Simulation summary

## lambda-lanthanum borate, at p = 3 GPa
HSE06 results
calculated Eg^dir: 6.905 eV

## CdZnTe2 in Pmn21
GLLB-SC results
calculated Eg^dir: 1.345 eV

## RbAuC2N2 in R-3, -0.8% biaxial strain in the (0001) plane
PBE results
calculated Eg^dir: 3.324 eV

## LaPb2TaO6 in C2/m
PBE results
calculated Eg^dir: 2.006 eV